{"formula": "rhombohedral Bi₂ZnPdO₆", "sg": "R3, rhombohedral", "xc": "r2SCAN meta-GGA", "splitting of the top two valence bands [eV]": 0.30}
{"formula": "NaCaVO4", "sg": "Cmcm", "xc": "r2SCAN shifted to the HSE06 gap", "na(589 nm)": 1.85, "refractive index along the b axis at 589 nm": 1.90, "refractive index for 589 nm light polarised parallel to the c-axis": 1.89}
{"formula": "K3Al2(PO4)3", "sg": "Pna21", "xc": "r2SCAN meta-GGA", "O 2p PDOS per atom integrated over occupied states": 5.1, "O 2p-band center vs. VBM (occupied states) [eV]": -3.01}
{"formula": "tetragonal Ra₃VO₅", "sg": "I4/mcm, tetragonal", "xc": "HSE06 hybrid DFT", "calculated Eg [eV]": 2.6}
{"formula": "triclinic C₈H₁₆Ag₂N₈Pt", "sg": "P1̄, triclinic", "xc": "r2SCAN+rVV10", "nearest-neighbour N–H distance [Å]": 1.02, "nearest-neighbour C–H distance [Å]": 1.09, "nearest-neighbour C–N distance [Å]": 1.16, "nearest-neighbour Ag–C distance [Å]": 2.04, "nearest-neighbour Pt–N distance [Å]": 2.05}
{"formula": "monoclinic ordered ZnTe₀.₅S₀.₅", "sg": "Cm, monoclinic", "xc": "r2SCAN meta-GGA", "splitting of the top two valence bands [eV]": 0.30}
{"formula": "monoclinic MnRh₃Pt", "sg": "P2₁/m, monoclinic", "xc": "r2SCAN meta-GGA", "largest local spin moment inside an integration sphere [μB]": 3.77}
{"formula": "double perovskite Sr₂NiTeO₆", "sg": "C2/m, monoclinic", "xc": "r2SCAN+U", "valence-band hole effective mass at an angle of 2° to the reciprocal axis a* [m_0]": 1.3, "effective hole mass parallel to b [m_0]": 2.2, "effective mass of holes at 2° to the c-axis [m_0]": 2.4}
{"formula": "monoclinic K₂Mg₂Se₂S", "sg": "C2/m, monoclinic", "xc": "r2SCAN+rVV10", "calculated Eg [eV]": 3.0}
{"formula": "Ba2RuIr3O12", "sg": "Cm", "xc": "r2SCAN meta-GGA", "avg. Bader vol. (Ba) [Å3]": 28.0, "avg. Bader vol. (Ru) [Å3]": 9.6, "avg. Bader vol. (Ir) [Å3]": 11.3, "avg. Bader vol. (O) [Å3]": 12.9}
{"formula": "triclinic C₂₆H₂₀FeN₁₀O₄S₂", "sg": "P1̄, triclinic", "xc": "r2SCAN+rVV10", "convex hull distance ΔE_hull [meV atom⁻¹]": 267, "atomisation energy per atom [eV/atom]": 5.13, "density [g cm⁻³]": 1.62}
{"formula": "cubic HfMnFe₄", "sg": "F4̄3m, cubic", "xc": "r2SCAN meta-GGA", "ε1 at 633 nm": -2.3, "ε2 at 633 nm": 30}